Computed values

[harmonic transition-state theory on optB88-vdW//rev-vdW-DF2] the reaction CH3OH* → CH3* + OH* on Ir(100) (remark: the same calculation in rev-vdW-DF2 missed its lab check on barriers): decadic logarithm of the forward rate coefficient in s⁻¹ at 200 °C = -1.9, decadic logarithm of the forward rate coefficient in s⁻¹ at 300 °C = 0.8, decadic logarithm of the forward rate coefficient in s⁻¹ at 400 °C = 2.7, base-10 logarithm of the per-site reverse rate constant in s⁻¹ at 300 °C and unit coverages = -4.5, log10 of the fraction of gas-phase collisions with the surface that lead to reaction at 300 °C = -9.0
[harmonic transition-state theory on RPBE//rev-vdW-DF2] Mo(c-CCHCHCHCHCH)(C6H6)* → Mo(C6H6)* + c-CCHCHCHCHCH* on Mo(111) (remark: an adsorbate's ring lies on the surface, and has nearly left its metal): decadic logarithm of the forward rate coefficient in s⁻¹ at 200 °C = 9.1, decadic logarithm of the forward rate coefficient in s⁻¹ at 300 °C = 9.7, decadic logarithm of the forward rate coefficient in s⁻¹ at 400 °C = 10.1
[harmonic transition-state theory on rev-vdW-DF2] the reaction CHCCH(O)CHCCH* + O* → CHCCHCH(O)CC* + OH* on Rh(100) (remark: this method missed its lab check on barriers): common logarithm of the rate constant of the forward reaction in s⁻¹ per site, at 200 °C and unit coverages = -2.2, common logarithm of the rate constant of the forward reaction in s⁻¹ per site, at 300 °C and unit coverages = 0.4, common logarithm of the rate constant of the forward reaction in s⁻¹ per site, at 400 °C and unit coverages = 2.2, base-10 logarithm of the per-site reverse rate constant in s⁻¹ at 300 °C and unit coverages = 2.2
[harmonic transition-state theory on rev-vdW-DF2] reaction AlH3(N(CH3)3)* → AlH3* + N(CH3)3* on Al-terminated RuAl(100) precovered with 22.3 Ru per nm², simulation cell of 1.07 nm² in the surface plane (remark: this method missed its lab check on clean surfaces' barriers; a bond is so stretched that an adsorbate may be little more than its pieces; the program warned about an electronic state; a pose with a barely broken bond is lower; an adsorbed state may be short-lived; it may split as it lands; the layer has a lower arrangement that the search missed; the layer is metastable; may be too fast, as any rise to the separated fragments isn't counted): decadic logarithm of the forward rate coefficient in s⁻¹ at 200 °C = -4.4, decadic logarithm of the forward rate coefficient in s⁻¹ at 300 °C = -1.4, decadic logarithm of the forward rate coefficient in s⁻¹ at 400 °C = 0.8
[harmonic transition-state theory on RPBE//rev-vdW-DF2] Ru(c-C(CHCH3)CHCHCHCHCH)* → Ru* + c-C(CHCH3)CHCHCHCHCH* on Ru(10-11) (remark: an adsorbate's ring lies on the surface, and has nearly left its metal; close to its periodic image, so may depend on the cell's size): decadic logarithm of the forward rate coefficient in s⁻¹ at 200 °C = -0.6, decadic logarithm of the forward rate coefficient in s⁻¹ at 300 °C = 1.7, decadic logarithm of the forward rate coefficient in s⁻¹ at 400 °C = 3.3